{"compound": "rhombohedral BaPdH₆", "space_group": "R3̄m, no. 166", "method": "r²SCAN", "enthalpy of formation [eV atom⁻¹]": -0.34}
{"compound": "Ta3Cr2", "space_group": "I4/mmm", "system": "on the lattice of Ta3Mo2", "method": "HSE06", "remark": "without LO-TO splitting", "highest phonon wavenumber at q = 0 (without LO–TO splitting) [cm-1]": 254}
{"compound": "cubic Ba₂TiMnO₆", "space_group": "Fm3̄m, no. 225", "method": "WC", "remark": "not the ground state", "net spin moment [Bohr magnetons per atom]": 0.30}
{"compound": "monoclinic ZrPt₂S₂Se₄", "space_group": "C2/m, no. 12", "system": "keeping the ZrSn₂S₂Se₄ lattice", "method": "r2SCAN+rVV10", "lowest zone-centre optic mode frequency (negative when imaginary) [cm-1]": -40.03}
{"compound": "monoclinic Sn₄SSe₂Te", "space_group": "P2/m, no. 10", "method": "SevenNet-0 (machine-learned potential)", "enthalpy of formation [eV atom⁻¹]": -0.38}
{"compound": "monoclinic GaNbO₄", "space_group": "C2/m, no. 12", "system": "+0.75% equibiaxial strain in (001)", "method": "r²SCAN", "lowest zone-centre optic mode frequency (negative when imaginary) [cm-1]": 105.8, "average high-frequency dielectric constant": 4.229, "n_avg (long-wavelength limit, mean over directions)": 2.056}
{"compound": "orthorhombic Ag₂GeTe₂S", "space_group": "Cmc2₁, no. 36", "method": "MACE-MPA-0 (machine-learned potential)", "average volume per atom [Å³ per atom]": 29.0}
{"compound": "La3Bi2Se", "space_group": "Immm", "system": "on the lattice of La3Bi2Te", "method": "PBEsol", "lowest zone-centre optic mode frequency (negative when imaginary) [cm-1]": 50.47}